Simulation summary

Task: estimate the HSE06 result for BaN3Br (space group P2_1/m).
Answer: strong optical absorption onset E_onset at 10 μm⁻¹ 5.811 eV, reflectance at 589 nm 9.557 %, refractive index at a wavelength of 589 nm 1.895, extinction coefficient k at 589 nm 0.000, refractive index at a wavelength of 193 nm 2.738 and extinction coefficient k at 193 nm 0.993

Q: What does MS0 give for SiSTe (space group P2_1/c)?
A: The strong optical absorption onset E_onset at 10 μm⁻¹ is 2.894 eV, the reflectance at 589 nm is 20.99 %, the refractive index at a wavelength of 589 nm is 2.691, the extinction coefficient k at 589 nm is 0.000, the refractive index at a wavelength of 193 nm is 2.275 and the extinction coefficient k at 193 nm is 1.665.

Task: estimate the HSE06 result for PbSnSr4S6 (space group C2).
Answer: strong optical absorption onset E_onset at 10 μm⁻¹ 2.994 eV, reflectance at 589 nm 21.96 %, refractive index at a wavelength of 589 nm 2.764, extinction coefficient k at 589 nm 0.000, refractive index at a wavelength of 193 nm 1.587 and extinction coefficient k at 193 nm 1.530

Task: estimate the HSEsol result for Ba2SnTeS6 (space group Pmn21).
Answer: strong optical absorption onset E_onset at 10 μm⁻¹ 1.984 eV

Task: estimate the r2SCAN result for Al3GaP4 (space group Pmm2) (-0.75% biaxial strain in the (100) plane ({110} of the parent cubic lattice)).
Answer: strong optical absorption onset E_onset at 10 μm⁻¹ 3.588 eV, reflectance at 589 nm 26.09 %, refractive index at a wavelength of 589 nm 3.088, extinction coefficient k at 589 nm 0.003, refractive index at a wavelength of 193 nm 1.720 and extinction coefficient k at 193 nm 3.253

Task: estimate the HSE06 result for SrNi2F6 (space group C2/m).
Answer: strong optical absorption onset E_onset at 10 μm⁻¹ 9.318 eV, reflectance at 589 nm 3.050 %, refractive index at a wavelength of 589 nm 1.423, extinction coefficient k at 589 nm 0.000, refractive index at a wavelength of 193 nm 1.534 and extinction coefficient k at 193 nm 0.019

Task: estimate the PBEsol result for SnZn2S4 (space group P-42m).
Answer: strong optical absorption onset E_onset at 10 μm⁻¹ 2.493 eV, reflectance at 589 nm 25.17 %, refractive index at a wavelength of 589 nm 2.992, extinction coefficient k at 589 nm 0.241, refractive index at a wavelength of 193 nm 2.264 and extinction coefficient k at 193 nm 1.983

Q: What does CAM-B3LYP give for Ta2ScYO8 (space group P2)?
A: The strong optical absorption onset E_onset at 10 μm⁻¹ is 9.199 eV, the reflectance at 589 nm is 9.172 %, the refractive index at a wavelength of 589 nm is 1.869, the extinction coefficient k at 589 nm is 0.000, the refractive index at a wavelength of 193 nm is 2.060 and the extinction coefficient k at 193 nm is 0.000.

Task: estimate the mTASK result for Pd2SiGeSe6 (space group Cm).
Answer: strong optical absorption onset E_onset at 10 μm⁻¹ 2.227 eV, reflectance at 589 nm 30.62 %, refractive index at a wavelength of 589 nm 3.459, extinction coefficient k at 589 nm 0.244, refractive index at a wavelength of 193 nm 2.397 and extinction coefficient k at 193 nm 1.332

Q: What does r2SCAN give for Ba3SiS4O (space group R3m)?
A: The strong optical absorption onset E_onset at 10 μm⁻¹ is 3.798 eV, the reflectance at 589 nm is 14.36 %, the refractive index at a wavelength of 589 nm is 2.220, the extinction coefficient k at 589 nm is 0.000, the refractive index at a wavelength of 193 nm is 2.639 and the extinction coefficient k at 193 nm is 1.526.

Task: estimate the LAK result for PbRhHfLi (space group F-43m).
Answer: strong optical absorption onset E_onset at 10 μm⁻¹ 1.621 eV, reflectance at 589 nm 49.42 %, refractive index at a wavelength of 589 nm 5.446, extinction coefficient k at 589 nm 1.232, refractive index at a wavelength of 193 nm 0.908 and extinction coefficient k at 193 nm 2.394

Q: What does DD-r2SCANH give for Zn3As2O8 (space group P-1)?
A: The strong optical absorption onset E_onset at 10 μm⁻¹ is 6.785 eV, the reflectance at 589 nm is 6.918 %, the refractive index at a wavelength of 589 nm is 1.714, the extinction coefficient k at 589 nm is 0.000, the refractive index at a wavelength of 193 nm is 2.004 and the extinction coefficient k at 193 nm is 0.097.

Q: What does M11 give for RbNa5As2 (space group P3m1)?
A: The strong optical absorption onset E_onset at 10 μm⁻¹ is 5.059 eV, the reflectance at 589 nm is 10.72 %, the refractive index at a wavelength of 589 nm is 1.973, the extinction coefficient k at 589 nm is 0.000, the refractive index at a wavelength of 193 nm is 2.916 and the extinction coefficient k at 193 nm is 0.733.

Q: What does r2SCAN give for Cd2Ge2AsP3 (space group C2)?
A: The strong optical absorption onset E_onset at 10 μm⁻¹ is 1.935 eV, the reflectance at 589 nm is 42.70 %, the refractive index at a wavelength of 589 nm is 4.472, the extinction coefficient k at 589 nm is 1.131, the refractive index at a wavelength of 193 nm is 1.495 and the extinction coefficient k at 193 nm is 2.424.

Q: What does r2SCANh give for W2InScO8 (space group P-3m1)?
A: The strong optical absorption onset E_onset at 10 μm⁻¹ is 5.479 eV, the reflectance at 589 nm is 9.959 %, the refractive index at a wavelength of 589 nm is 1.922, the extinction coefficient k at 589 nm is 0.000, the refractive index at a wavelength of 193 nm is 2.594 and the extinction coefficient k at 193 nm is 0.776.

Task: estimate the mTASK result for SnMgPbSe3 (space group C2).
Answer: strong optical absorption onset E_onset at 10 μm⁻¹ 2.144 eV, reflectance at 589 nm 35.57 %, refractive index at a wavelength of 589 nm 3.908, extinction coefficient k at 589 nm 0.417, refractive index at a wavelength of 193 nm 1.251 and extinction coefficient k at 193 nm 1.581

Q: What does PBEsol give for GaAl3Se2S2Te2 (space group P1) (remark: doubtful: two programs disagree under PBEsol)?
A: The strong optical absorption onset E_onset at 10 μm⁻¹ is 2.646 eV.

Q: What does PBEsol give for pyrochlore Sc2Si2O7 (space group Fd-3m)?
A: The strong optical absorption onset E_onset at 10 μm⁻¹ is 4.731 eV, the reflectance at 589 nm is 13.89 %, the refractive index at a wavelength of 589 nm is 2.188, the extinction coefficient k at 589 nm is 0.000 and the refractive index at a wavelength of 193 nm is 2.438.
Experimentally, Sc2Si2O7 (C2/m) has a refractive index of 1.803 (at 589 nm, greatest principal value).

Q: What does PBEsol give for RhPS (space group P2_13)?
A: The strong optical absorption onset E_onset at 10 μm⁻¹ is 1.909 eV, the reflectance at 589 nm is 53.40 %, the refractive index at a wavelength of 589 nm is 5.991, the extinction coefficient k at 589 nm is 1.599, the refractive index at a wavelength of 193 nm is 1.670 and the extinction coefficient k at 193 nm is 2.197.

Task: estimate the HLE16 result for AlInCu2S4 (space group Fmm2).
Answer: strong optical absorption onset E_onset at 10 μm⁻¹ 2.954 eV, reflectance at 589 nm 18.23 %, refractive index at a wavelength of 589 nm 2.484, extinction coefficient k at 589 nm 0.114, refractive index at a wavelength of 193 nm 2.119 and extinction coefficient k at 193 nm 1.112

Task: estimate the r2SCAN result for Ni incorporated on the Mg sublattice (Ni_{Mg}) in ilmenite-type MgGeO3 (1 out of 8).
Answer: strong optical absorption onset E_onset at 10 μm⁻¹ 5.103 eV, reflectance at 589 nm 9.407 %, refractive index at a wavelength of 589 nm 1.885, extinction coefficient k at 589 nm 0.000, refractive index at a wavelength of 193 nm 2.084 and extinction coefficient k at 193 nm 0.342

Q: What does PBEsol give for Pb8Se3Te4S (space group Pm)?
A: The strong optical absorption onset E_onset at 10 μm⁻¹ is 1.147 eV, the reflectance at 589 nm is 65.43 %, the refractive index at a wavelength of 589 nm is 5.778, the extinction coefficient k at 589 nm is 4.573, the refractive index at a wavelength of 193 nm is 1.264 and the extinction coefficient k at 193 nm is 1.593.

Q: What does r2SCANh give for B4AsP3 (space group P-43m)?
A: The strong optical absorption onset E_onset at 10 μm⁻¹ is 4.152 eV, the reflectance at 589 nm is 25.44 %, the refractive index at a wavelength of 589 nm is 3.035, the extinction coefficient k at 589 nm is 0.009, the refractive index at a wavelength of 193 nm is 5.329 and the extinction coefficient k at 193 nm is 2.295.

Q: What does DSH give for Na3AgAl2B2S8 (space group C2)?
A: The strong optical absorption onset E_onset at 10 μm⁻¹ is 5.147 eV, the reflectance at 589 nm is 14.41 %, the refractive index at a wavelength of 589 nm is 2.224, the extinction coefficient k at 589 nm is 0.000, the refractive index at a wavelength of 193 nm is 3.170 and the extinction coefficient k at 193 nm is 0.807.